DFT results

wurtzite AlN alloyed with Ca and Hf at 16.7% and 16.7% of the cation sites, respectively, (0001) film at -3% biaxial strain, one quasi-random Al32Ca8Hf8N48 cell by r²SCAN+rVV10 -> density 4.845 g/cm³, effective polar phonon frequency perpendicular to c 580 cm⁻¹, ω_eff,∥ of the polar phonons (∥ c) 519 cm⁻¹
vacancy-compensated Mg-doped Pca2₁ ZrO2, Mg on 3.12% of cation sites and vacancies on 1.56% of O sites, stress-free, one quasi-random Zr31MgO63 cell by r²SCAN+rVV10 -> density 5.911 g/cm³, effective polar-mode frequency 303 cm⁻¹
solid Co(C13H14) (C13H14 has SMILES c1c[cH-]c(CCCc2ccc[cH-]2)c1), molecular crystal, space group Pc, 2 formula units per primitive cell by rev-vdW-DF2 -> density 1.629 g/cm³, unit cell dimension along the unique axis 7.162 Å
tetragonal (P42/nmc) phase of ZrO2 doped with Sr on 9.38% of cation sites, with 4.69% of the O sites vacant for charge compensation, stress-free, one quasi-random Zr29Sr3O61 cell by r²SCAN+rVV10 (remark: the tetragonal cell is distorted, and is tetragonal only on average; nearer to cubic than to tetragonal) -> density 5.889 g/cm³
solid Hf2(C5H12N3)6Cl2 (C5H12N3 has SMILES CN(C)C(=[N-])N(C)C), molecular crystal, space group P-1, 1 formula unit per primitive cell by rev-vdW-DF2 -> density 1.639 g/cm³
tetragonal (P42/nmc) phase of Hf0.5Zr0.5O2 doped with Y on 6.25% of cation sites, with 1.56% of the O sites vacant for charge compensation, clamped to the polar phase's (111) plane at +3% biaxial strain, in its own lowest orientation, one quasi-random Hf15Zr15Y2O63 cell by r²SCAN+rVV10 (remark: the tetragonal cell is distorted, and is tetragonal only on average) -> density 7.871 g/cm³, effective polar-mode frequency 215 cm⁻¹
RhSi (rhodium monosilicide) [Pnma], Si lattice sites left vacant at random, 6.0 per 100 lattice sites, or 12% of the Si sites by DFT (PBEsol) (remark: a cell changed shape, which a film might not allow) -> density 8.13 g/cm³, volumetric strain with respect to the ideal crystal with an equal number of sites (error bar of at least 0.5 percentage points) -3.5 %
wurtzite AlN alloyed with Mg and Zr at 8.33% and 8.33% of the cation sites, respectively, (0001) film at -3% biaxial strain, one quasi-random Al40Mg4Zr4N48 cell by r²SCAN+rVV10 -> density 3.650 g/cm³, effective polar phonon frequency perpendicular to c 670 cm⁻¹, ω_eff,∥ of the polar phonons (∥ c) 588 cm⁻¹
polar orthorhombic (Pca21) Hf0.5Zr0.5O2 with Tb on 12.5% of the cation sites and compensating vacancies on 3.12% of the O sites, stress-free, one quasi-random Hf14Zr14Tb4O62 cell by r²SCAN+rVV10 -> density 8.167 g/cm³, effective polar-mode frequency 286 cm⁻¹
solid Ga2(NEt2)2(tBu)2H2, molecular crystal, space group P21/c, 2 formula units per primitive cell by rev-vdW-DF2 -> density 1.301 g/cm³, unit cell dimension along the unique axis 11.393 Å
solid Ga2(C8H18As)2(Et)4 (C8H18As has SMILES CC(C)(C)[As-]C(C)(C)C), molecular crystal, space group P2/c, 2 formula units per primitive cell, hypothetical packing copied from the In analogue by rev-vdW-DF2 -> density 1.446 g/cm³, unit cell dimension along the unique axis 11.521 Å, lowest optical phonon frequency at Γ 17 cm⁻¹
wurtzite GaN alloyed with Mg and Si at 16.7% and 16.7% of the cation sites, respectively, stress-free, one quasi-random Ga32Mg8Si8N48 cell by r²SCAN+rVV10 -> density 5.172 g/cm³, effective polar phonon frequency perpendicular to c 564 cm⁻¹, ω_eff,∥ of the polar phonons (∥ c) 540 cm⁻¹